Computed values

CsLiMgS2 in I-4m2, (100) surface, 8.3 Å film by HSEsol → calculated direct band gap 3.953 eV